DFT results

monoclinic Ba3Rh4Zn2 (space group C2/m) by r2SCAN (remark: metallic, and in good metals electrons carry most of the heat) -> K/G 2.96, longitudinal wave velocity 3.39 km/s, transverse acoustic velocity 1.64 km/s, Debye sound velocity vD 1.84 km/s, θ_Debye 190 K, κph,min 0.45 W/m-K
tetragonal Cu4In (space group I4/m) by r2SCAN (remark: metallic, and in good metals electrons carry most of the heat) -> K/G 5.39, longitudinal wave velocity 4.24 km/s, transverse acoustic velocity 1.64 km/s, Debye sound velocity vD 1.85 km/s, θ_Debye 233 K, κph,min 0.74 W/m-K